DFT results

missing oxygen atom in amorphous In-Ga-Zn oxide with In, Ga and Zn in the atomic ratio 3:1:2, Fermi level at the conduction band minimum (CBM), statistics over 25 possible electron trap sites; DD-PBE0 (remark: a learned potential made the glass; not checked against measurements); fraction of sites for which q = 0 is the stable charge state 64 %; fraction of sites for which q = +2 is the stable charge state 36 %
4H-SiC (P63mc), O on C's site next to interstitial O, 4H polytype, charge +1, spin 1/2, on the hexagonal site of C, about Cs symmetry, nucleus: C with 4 Si at 1.87 to 1.89 Å, 4.68 Å from the atom with the most spin; r²SCAN on HSE06 geometries (remark: this charge is never the stable one; in a test radical the isotropic part was over 25% off the all-electron value); carbon-13 contact hyperfine coupling 19.5 MHz; b(¹³C) (where A∥ = a + 2b) 1.72 MHz
CH$_{3}$CH(CH$_{3}$)NCHCHNC(CH$_{3}$)CH$_{3}$* → CH$_{3}$CH(CH$_{3}$)NCHCHNC(CH$_{2}$)CH$_{3}$* + H* on Al/Co-terminated CoAl(110); RPBE//rev-vdW-DF2 (remark: the program warned about an electronic state); energy barrier for the surface reaction from the adsorbed initial state 0.80 eV
reaction TiCl$_{2}$(a) → TiCl(a) + Cl(a) on Al-terminated γ-TiAl(110); harmonic transition-state theory on RPBE//rev-vdW-DF2 (remark: may include the slab's own magnetism); log10 of the rate constant of the forward reaction in s⁻¹ at 200 °C 3.2; log10 of the rate constant of the forward reaction in s⁻¹ at 300 °C 4.8; log10 of the rate constant of the forward reaction in s⁻¹ at 400 °C 6.0; log10 k$_{b}$ (s⁻¹ per site, unit coverages) at 300 °C 10.3
clean W(110), MoCl5 adsorbed on a full inhibitor layer of (dimethylamino)trimethylsilane (bound by SiMe3(NMe2) → SiC5H14N* + ½ H2; 2.0 per nm²), less one molecule per cell,, surface cell area 1.48 nm²; rev-vdW-DF2//r²SCAN+rVV10 (remark: not checked against measurements); molecular E$_{ads}$, negative for exothermic adsorption -6.79 eV
clean Cu(111), reaction Ru(tmm)(CO)3 → Ru(tmm)(CO)2* + CO* (Ru(tmm)(CO)3 = tricarbonyl(trimethylenemethane)ruthenium) at a full inhibitor layer of benzotriazole (bound by benzotriazole → C6H4N3* + ½ H2; 4.7 per nm²), in-plane cell area 1.48 nm², pressure of the gas 10 Pa; transition-state theory on rev-vdW-DF2//r²SCAN+rVV10 (remark: not checked against measurements; a surface atom is drawn up, over an unknown barrier; from a constrained structure, not a true saddle; the final products' energy is unknown; with estimated vibrations); log10 of the net rate per site in s⁻¹ at 150 °C, ignoring competing reactions -31.6; log10 of the net rate per site in s⁻¹ at 250 °C, ignoring competing reactions -25.7; log10 of the net rate per site in s⁻¹ at 350 °C, ignoring competing reactions -21.7
zinc-blende AlAs (F-43m), Ru on Al's site, charge +1, no free-carrier scattering, 1e20 defects/cm³; PBEsol (partly with r²SCAN force constants) + T-matrix and Boltzmann transport (remark: the same calculation in r2SCAN missed its lab check on dopants that give free carriers; the defect's scattering is probably a little low); mean inverse phonon lifetime at 0.5 THz from defect-induced force-constant changes alone 0.0049 ns⁻¹; mean inverse phonon lifetime at 1 THz from defect-induced force-constant changes alone 0.086 ns⁻¹; mean inverse phonon lifetime at 1.5 THz from defect-induced force-constant changes alone 0.81 ns⁻¹; mean inverse phonon lifetime at 2 THz from defect-induced force-constant changes alone 6.5 ns⁻¹; mean inverse phonon lifetime at 3 THz from defect-induced force-constant changes alone 22 ns⁻¹; mean inverse phonon lifetime at 4 THz from defect-induced force-constant changes alone 36 ns⁻¹
MoOCl3 adsorbed on Si-terminated hexagonal MoSi2(10-11); detailed balance with unit sticking on r²SCAN+rVV10//rev-vdW-DF2 (remark: the same calculation in rev-vdW-DF2 missed its lab check on binding energies; some starts fell apart, so it may be short-lived); common logarithm of the desorption rate coefficient k$_{des}$ in s⁻¹ at 200 °C -14.5; common logarithm of the desorption rate coefficient k$_{des}$ in s⁻¹ at 300 °C -8.6; common logarithm of the desorption rate coefficient k$_{des}$ in s⁻¹ at 400 °C -4.5
HfO$_{2}$, orthorhombic, space group Pbcn (No. 60), epitaxial constraint: polar phase (011), biaxial strain +1%, orientation chosen by lowest energy for this phase; r²SCAN+rVV10 (remark: not checked against measurements); relative energy with respect to the ferroelectric Pca2_1 film 126.5 meV per formula unit
gas-phase dissociation ScCl2(NHMe)⁺ → ScCl2⁺ + NHMe; ωB97M-V//ωB97X-D3(BJ) (remark: not checked against measurements); energy change on dissociation at 0 K 2.51 eV
a-In–Ga–Zn–O with cation ratio In:Ga:Zn = 1:2:1, Zn atom (with a share of the trapped electrons; neighbours O at 1.97, 1.97 and 2.20 Å; nearest metal Zn at 2.47 Å; 3.68 Å from the defect) at interstitial H (charge -1; as a hydroxyl; nearest metals Ga at 2.5 Å, Ga at 2.6 Å, Ga at 2.6 Å, In at 2.7 Å and Ga at 3.4 Å); HSE06 on r²SCAN geometries (remark: such values missed their lab check; a learned potential made the glass; metals trap two of the electrons, and in HSE06 such forms are almost never as stable as charge +1; includes a lasting rearrangement of the glass); ⁶⁷Zn quadrupolar coupling constant C_Q 24.4 MHz; quadrupole asymmetry parameter η 0.54
zinc-blende GeSi, Al interstitial defect (Al$_{\mathrm{i}}$), modeled as ordered, charge state q = +1; DFT (PBEsol) (remark: from a small supercell, whose images affect the defect strongly); isotropic on-site force constant of Al 7.2 eV/Å²
Ce-doped t-Hf$_{0.5}$Zr$_{0.5}$O$_{2}$ (P42/nmc, 12.5% Ce on cation sites), coherent with the (111) plane of the polar phase at 0% biaxial strain, in its own most stable orientation, one SQS supercell (Hf$_{14}$Zr$_{14}$Ce$_{4}$O$_{64}$); DFT-LDA (remark: not checked against measurements); shortest lattice parameter of the pseudocubic cell 5.062 Å; middle pseudocubic lattice parameter 5.073 Å; longest edge of the pseudocubic cell 5.150 Å
initially bare α-MoO$_{3}$(010) with 1.5 × 10¹⁴ O atoms/cm² each replaced by 2 F, reaction O(surface) + F2(g) → 2 F(surface) + 1/2 O2(g), 1.29 nm² supercell; RPBE//r²SCAN+rVV10 (remark: not checked against measurements; the slab may be too thin); mean energy of reaction for building up this coverage from zero -3.13 eV
amorphous Si4O5N2, one H2 molecule, at one cell's bottleneck, in a ring of 6 Si, 1 N and 5 O atoms, centred 2.11 Å from the nearest atom of the undisturbed glass, closest contact H to O 2.17 Å; r²SCAN+rVV10 (remark: not checked against measurements; a learned potential made the glass); percolation barrier for permeation through the glass, measured from the free gas 0.58 eV; diffusion activation energy E$_{D}$ (maximum along the most favourable pathway through the glass, measured from the most stable site) 0.72 eV; ZPE-corrected minus uncorrected permeation barrier 0.15 eV
amorphous Al$_{2}$O$_{3}$ with a surface OH density of 7.2 nm⁻², surface Al atom (bonded to 5 O, and to O of the adsorbate; 2.0 Å below the adsorbate-free surface's top heavy atom) beside intact adsorbed hexafluoroacetylacetone (enol), coverage = 0.90/nm2; r²SCAN on r²SCAN+rVV10 geometries (remark: one small patch, and a learned potential made the glass; the surface is metastable, as it has a lower form); ground-state partial charge on Al from Bader analysis 2.53 e; Bader charge of Al with the core hole (hole charge included) 2.99 e
elementary step cyclo[C(CHCH)CCHCHCH]* + O* -> cyclo[C(CHC)CCHCHCH]* + OH* on the Rh(211) surface; RPBE//rev-vdW-DF2 (remark: not checked against measurements); energy of reaction with all species adsorbed separately -0.28 eV
amorphous phase of Y$_{2}$O$_{3}$, reaction Y-O + HF → Y-F + H-O of one molecule with one Y-O bond, one 3.91 Å bond, chosen for its low-lying saddle point, between the attacked Y (bonded to 5 O) and the leaving O (bonded to 3 Y, at 81°, 89° and 136° to the bond); r²SCAN+rVV10 (remark: this method missed its lab check on reaction energies; a learned potential made the glass; other bonds change too; the search is unsure in glasses with a metal; the molecule falls apart with no barrier; the attacked bond doesn't fully break; counted from a lower form of the glass); reaction Gibbs energy at 25 °C and 1 bar partial pressure of each gas -1.52 eV; reaction Gibbs energy at 400 °C and 1 bar partial pressure of each gas -0.94 eV; reaction Gibbs energy at 900 °C and 1 bar partial pressure of each gas -0.19 eV
tantalum(III) nitride (P-6m2, No. 187), isolated 0.72 nm thick (0001) slab, 5 atomic layers, Ta-terminated on both sides, ordered N adlayer of 6.7 atoms/nm² on the top surface, T = 300 K, transport along [11-20]; RPBE on rescaled r²SCAN geometries (remark: not checked against measurements; for the clean film: functionals differ widely on its moments); ballistic conductance normalized to the clean-film value in the same crystallographic direction 0.856
amorphous In-Zn-O with In:Zn = 1:1, H atom (neighbours Zn at 1.66 Å (which has 4 O), In at 2.22 Å (5 O); nearest O at 2.16 and 2.45 Å) with the most spin in its sphere at interstitial H (charge 0; as H on metal; nearest metals Zn at 1.7 Å, In at 2.2 Å, Zn at 2.3 Å, In at 2.6 Å and Zn at 2.9 Å); r2SCAN meta-GGA (remark: a learned potential made the glass; the structure isn't a minimum in HSE06; this form is never the stable one in HSE06); integrated s spin density within the atom's PAW sphere 0.172 electrons
CuAu-I ordered GaInAs$_{2}$, Sb dopant on a Ga site (Sb$_{\mathrm{Ga}}$), In and Ga in alternate (001) planes (the real alloy is mostly random), charge +2, atom: As with 1 Ga at 2.53 Å, 1 Sb at 2.63 Å and 2 In at 2.67 Å, 2.6 Å from the defect; PBEsol ΔSCF on r²SCAN geometries (remark: such values missed their lab check; one k-point can split like atoms by about 0.3 eV; less sure, as charge may have moved towards the hole); As 3d core-electron binding energy shift (ΔCEBE) relative to the pristine lattice 0.81 eV
AlTi$_{2}$C (P6$_{3}$/mmc, No. 194), interstitial Ru diffusion; r2SCAN meta-GGA; m_Ru, lowest-energy state 0.0 μ_B; ground-state relaxation volume 8.8 Å^3; shortest Ru-Al distance in the lowest-energy state 2.33 Å; shortest Ru-Ti distance in the lowest-energy state 2.60 Å
tricarbonyl(2,3-dimethylbutadiene)ruthenium adsorbed on amorphous Si2N2O with 1.7 NH2, 3.4 OH and 3.4 NH per nm², associative (non-dissociative) adsorption at 0.85 nm⁻²; rev-vdW-DF2//r²SCAN+rVV10 (remark: not checked against measurements; one small patch, and a learned potential made the glass; the surface is metastable, as it has a lower form); adsorption energy (negative if bound) -0.69 eV
MoO$_{2}$F$_{2}$ on the (110) surface of molybdenum precovered with 10.7 hydrogen atoms per nm², supercell area of 1.12 nm²; rev-vdW-DF2; minimum Mo-Mo bond length between adsorbate and surface 2.60 Å; shortest O–Mo bond length between adsorbate and surface 2.08 Å; internal Mo-F bond length of the adsorbate 1.89 Å; internal Mo-O bond length of the adsorbate 2.08 Å
gaseous HfCl4(py), name: tetrachloro(pyridine)hafnium; B2GP-PLYP-D3(BJ)//ωB97X-D3(BJ) (remark: not checked against measurements); vertical IP 10.59 eV; IE_ad 9.49 eV; vertical electron affinity 0.75 eV; adiabatic electron affinity E$_{ea}$ 1.33 eV; VDE of the anion 2.02 eV
NH$_{2}$/NH-terminated amorphous Si$_{3}$N$_{4}$ (4.3 NH$_{2}$/nm², 4.3 NH/nm²), reaction [C11H19O2]* + Ru(EtCp)2 → EtCp* + [C11H19O2]Ru(EtCp) (Ru(EtCp)2 = bis(ethylcyclopentadienyl)ruthenium) at a full inhibitor layer of 2,2,6,6-tetramethyl-3,5-heptanedione (enol) (bound by Hthd + NH2* → C11H19O2* + NH3; 1.7 per nm²), less one molecule per cell,, in-plane cell area 1.16 nm², pressure of the gas 10 Pa; transition-state theory on r²SCAN+rVV10 (remark: not checked against measurements; crowded by its periodic images; from a constrained structure, not a true saddle; its edge-sharing tetrahedra may be unusually reactive; one patch of a glass that a learned potential made; the reference layer relaxed to a lower form; the slab has a lower form; with estimated vibrations); log10 of the first-order pre-exponential factor for reaction of the adsorbed species in s⁻¹ at 250 °C 12.9; lg(k/s⁻¹) for the reaction starting from the adsorbed state, 250 °C -58.9
H-terminated Si(110) (one H per top Si atom) with 2.4 H per nm² replaced by Br, removal of one surface atom as SiBr(g), 1.25 nm² supercell; HSE06//r²SCAN+rVV10 (remark: not checked against measurements; an upper bound); ΔE$_{removal}$ at the most favorable site found, with any ligands drawn from the surface 5.44 eV
c-boron monoarsenide, Ni dopant on a B site (Ni$_{\mathrm{B}}$), net charge: -1, number of unpaired electrons: 2; HSE06 (partly with r²SCAN force constants) + T-matrix (remark: not checked against measurements; leaves out scattering by the defect's spin or reorientation; from a small supercell, whose images affect the defect strongly; rough, as an atom is too loosely held to be harmonic); resonance frequency for phonon scattering 0.44 THz
gaseous Zr(OH)⁻, triplet, anion of: hydroxozirconium; ωB97X-D3(BJ); harmonic vibrational wavenumber (mode 1 of 3, in increasing order) 364 cm-1; harmonic vibrational wavenumber (mode 2 of 3, in increasing order) 561 cm-1; harmonic vibrational wavenumber (mode 3 of 3, in increasing order) 3879 cm-1
hydrogen-covered germanium (110) surface, reaction Si3H8(g) + H* → SiH3* + Si2H6(g) (exchange with a surface group; the two bonds swap partners) at a surface Ge atom, 1.36 nm² supercell; HSE06-D3(BJ)//r²SCAN+rVV10 (remark: not checked against measurements); adsorption energy before reaction (negative if bound) -0.51 eV; E$_{rxn}$ (separated products vs. separated reactants) -0.37 eV; reaction energy to the adsorbed product state, referenced to the separated reactants, before desorption -0.76 eV; desorption energy E$_{des}$ (gaseous product) 0.39 eV
a-In–Ga–Zn–O with cation ratio In:Ga:Zn = 2:1:2, O atom (bonded to 2 In and 2 Zn at 1.95 to 2.26 Å), undefected host, quenched structure no. 1; HSE06 on r²SCAN geometries (remark: such values missed their lab check; a learned potential made the glass); ¹⁷O quadrupolar coupling constant C_Q -1.74 MHz
gas-phase dissociative ionization e⁻ + InMe(NHMe) → InMe + NHMe⁺ (rearranged) + 2 e⁻; CCSD(T)//ωB97X-D3(BJ) (remark: not checked against measurements); thermochemical reaction threshold ΔE(0 K) 7.26 eV